Crystal & Symmetry & System & lab value & Functional & Remark & Result \\
\hline
hausmannite (trimanganese tetraoxide) & - & - & ordered moment 3.64 μB (hausmannite, for Mn, 4.7 K, octahedral B site) & DFT (PBE) & not the ground state & largest atomic spin magnetic moment 3.874 μB \\
SnGeSb4Te8 & C2/m & sheet, 1 layer & - & HSE06@PBE & - & calculated E$_g$ 0.87 eV \\
GaAl4As5 & Imm2 & (100) surface, 8.1 Å film & - & DFT (PBE) & - & EA 4.09 eV \\
wurtzite LiBr & P63mc & Ag substituting for Li, 1 in 18 & - & r2SCAN meta-GGA & - & unit cell dimension c 6.709 Å; avg. dopant–NN distance (4 neighbors) 2.693 Å; atomic volume change ΔΩ/Ω$_0$ 1.203 % \\
Zn$_3$Sb$_2$P$_4$ & P$\bar{4}$3m & - & - & r2SCAN meta-GGA & - & density of states within about 0.4 eV of the Fermi energy 0.211 states/eV per atom; Hill shear modulus 5.11 GPa; Hill-averaged Young's modulus 14.90 GPa; elastic stiffness constant C$_{11}$ 80.00 GPa; elastic stiffness constant C$_{12}$ 49.05 GPa; elastic stiffness constant C$_{44}$ 1.88 GPa \\
FeCo$_2$Si$_6$ & P$\bar{3}$m1 & - & - & DFT (PBEsol) & - & formation energy -0.52 eV per atom \\
Ru$_3$Ir & Pm$\bar{3}$m & - & - & PET-OMAD-S (machine-learned potential) & - & Hill shear modulus 234.6 GPa; Hill-averaged Young's modulus 568.9 GPa; alloy formation energy referenced to the Fm$\bar{3}$m phases of iridium and ruthenium -47.81 meV atom⁻¹; Poisson's ratio from the Hill-averaged bulk and shear moduli 0.212; polycrystalline longitudinal sound velocity 6.499 km s⁻¹; S-wave velocity of the polycrystalline material 3.927 km s⁻¹ \\
SnBiSbTe$_4$ & P2 & - & - & r2SCAN meta-GGA & - & volume per atom 35.7 Å³/atom \\
(001) tetragonal molybdenum disilicide surface & - & 15.7 Å slab & MoSi2 (I4/mmm): work function 4.73 eV & DFT (PBEsol) & - & work function φ 4.50 eV \\
InGaN2 & Cm & (010) surface, 6.7 Å film & - & vdW-DF2 & - & EA 4.84 eV \\
ScInN$_2$ & R$\bar{3}$m & neutral nitrogen-site vacancy (next to 3 In and 3 Sc), 32-atom host supercell, chemical potentials taken from the elemental phases & - & PET-OMAD-S+D3(BJ) (machine-learned potential) & - & formation energy 2.58 eV \\
tungsten diselenide & - & neutral tungsten-site vacancy in a sheet, 36-atom host supercell & - & DFT (PBE) & - & work function φ 4.85 eV \\